DFT results

We ran TASK on InPS$_3$ (#36) and found that its computed band-gap energy is 0.7 eV.
We ran HSE06 on Te (#152) (-0.5% uniaxial strain along [0001]) and found that its lattice parameter a is 4.686 Å, its c-axis lattice parameter is 5.776 Å, its density ρ is 5.787 g cm⁻³, its mean distance to the closest neighbouring atom is 2.791 Å, its shortest Te nearest-neighbour distance is 2.791 Å and its first-shell Te bond distance (max.) is 2.791 Å. In the lab, unstrained Te (hexagonal, P3121) shows a = 4.457, c = 5.927 Å. In the lab, unstrained Te (hexagonal-rhombohedral, P3121) shows a density of 6.24 g/cm³ (293 K).
We ran r2SCAN+SOC on Fr$_2$Ag$_3$I$_2$Br$_3$ (#12) and found that its V/N is 37 Å³ per atom.
We ran r2SCAN0+SOC on monoclinic InGaAl4N3P3 (Cm) and found that its V/N is 16 Å³ per atom.
We ran LDA on Na$_2$HOCl (#11) and found that its computed band-gap energy is 4.0 eV.
When LaSc$_3$S$_4$ (#221) (-0.75% biaxial strain in the (001) plane) is calculated with GGA-PBEsol, the mean density of states in a window of roughly ±0.2 eV centred on E$_F$ is 0.542 states/eV per atom, the ΔE vs. the undeformed cell is 1.831 meV per atom and the average of the two in-plane principal stresses (tension taken as positive) is -2.075 GPa.
When Hf2W3 (R-3m) is calculated with HSE06, the formation energy from the elements is 0.2 eV per atom.
When TaW$_2$Mo (#71) (at 16 GPa) is calculated with HISS, the min. optical phonon freq. at Γ (imag. as negative) is 171.7 cm⁻¹.